DFT results

compound & space group & system & method & remark & result \\
\hline
MgZrO3 & R-3 & temperature: 300 & Boltzmann equation in r²SCAN & - & mean κ$_{lat}$ at T = 300 K obtained by solving the phonon Boltzmann equation with r2SCAN force constants 8.94 W/mK; smallest eigenvalue of the κ$_L$ tensor at 300 K (r2SCAN-BTE) 8.79 W/mK; max/min LTC anisotropy at 300 K (DFT-r2SCAN + BTE) 1.05; mean phonon Γ/ω at 300 K (r2SCAN BTE) 1.90 %; r2SCAN BTE coherent share of κ$_{lat}$ at 300 K 5.00 % \\
AgZnInTe$_3$ & Cm, #8 & - & r2SCAN & - & EPC constant λ at a p-type doping level of 0.1 holes/atom (r2SCAN) 0.22; ω$_{log}$ (r2SCAN, 0.1 holes/atom) 6.0 meV; anisotropic T$_c$ at a doping of 0.1 holes per atom (r2SCAN) 0.0 K; r2SCAN superconducting transition temperature at a doping of 0.1 holes per atom 0.0 K \\
CdInPSe & Pmn2$_1$, #31 & - & HSE06 & - & computed band-gap energy 1.39 eV \\
Mg$_4$ZnSe$_5$ & R3m, #160 & - & r2SCAN & - & ρ 3.62 g/cc; energy above the lowest-energy combination of other phases 14 meV per atom; cohesive energy E$_c$ 3.43 eV/atom \\
RbV$_3$O$_8$ & P2$_1$/m, #11 & temperature: 300, mass of: Rb, mass: 204.4 & Boltzmann equation in r²SCAN, with Rb's mass set to 204.4 & - & Tr(κ$_{ph}$)/3 at T = 300 K from the phonon Boltzmann equation at the r2SCAN level, with one atomic species assigned a different mass 1.30 W/mK; phonon thermal conductivity κ$_{ph}$ in the highest-κ direction at 300 K, from the Boltzmann equation with r2SCAN and a modified mass for one element 1.73 W/mK; minimum over directions of the lattice thermal conductivity κ$_l$ at 300 K from r2SCAN Boltzmann transport with mass substitution on one element 0.62 W/mK; κ$_{lat}$ anisotropy ratio (max/min) at 300 K from the r2SCAN phonon BTE with mass substitution on a single element 2.77; κ$_{lat}$ (avg., isotopically pure, 300 K, r2SCAN-BTE, mass of one element modified) 1.30 W/mK; mean phonon Γ/ω at 300 K (r2SCAN BTE, atomic mass of one species altered) 2.90 % \\
Mo2As2O9 & Pbcn & - & r²SCANh, of the electrons alone, at long wavelengths & - & birefringence 0.311; n 2.137 \\
monazite-type LaAsO$_4$ & P2$_1$/c, #14 & - & Boltzmann equation in the hybrid HSE06 & - & ratio of coherences' conductivity κ$_C$ to total lattice thermal conductivity at 300 K (Boltzmann equation, HSE06) 15.31 %; HSE06 Boltzmann-transport lattice thermal conductivity anisotropy (highest/lowest direction) at 300 K 1.23; lowest principal lattice thermal conductivity (LTC) at 300 K from an HSE06 phonon BTE calculation 2.25 W/mK; avg. phonon linewidth/frequency (300 K, BTE, HSE06) 2.38 %; orientation-averaged phonon thermal conductivity at 300 K calculated with the HSE06 hybrid functional 2.46 W/mK \\
ZnAlPS & Pmm2, #25 & - & r²SCAN+rVV10 & - & net spin moment 0.00 μB per atom \\
BiRhTe & P213 & - & G0W0 with spin-orbit coupling & - & computed band-gap energy 0.58 eV \\
(100) SrLu$_2$O$_4$ surface & Pnma, #62 & - & r2SCAN & - & surface energy per unit area 1.25 J m-2 \\
SrGa4Se7 & Pmn21 & - & HSE06 & - & HSE06 minimum same-k energy spacing from the lowest conduction band to the next near the conduction band minimum (up to 5 eV) 0.03 eV \\
Cs4IrO4 & C2/m & temperature: 300, mass of: Ir, mass: 40.0 & Boltzmann equation in the hybrid HSE06, with Ir's mass set to 40 & without scattering by spins & average κ$_L$ at 300 K (HSE06 BTE, one element's mass modified) 0.73 W/mK; lattice thermal conductivity along the most conductive direction at 300 K from the Boltzmann transport equation (HSE06, atomic mass of one element changed) 0.89 W/mK; lowest directional κ$_L$ at 300 K from the HSE06 phonon Boltzmann transport equation with one element's mass modified 0.45 W/mK; phonon thermal conductivity anisotropy (highest/lowest direction) at 300 K from the Boltzmann equation in HSE06, with mass substitution on one element 1.96; isotopically pure κ$_{lat}$ at 300 K (orientational average, phonon BTE, HSE06, mass substitution on one element) 0.73 W/mK; lattice thermal conductivity along the a axis at 300 K from the Boltzmann transport equation using HSE06, with the mass of one element altered 0.56 W/mK \\